Calculated properties

At the r2SCAN level, tungsten substitution for titanium at the TiN(001)/In0.5Ga0.5As(001) interface (1.44×10¹⁴ cm⁻²) (remark: the Fermi level reaches a band edge; an idealized interface; this method failed its lab check on Si and Ge) shows a ΔSBH for electrons (doped − undoped) of -0.08 eV.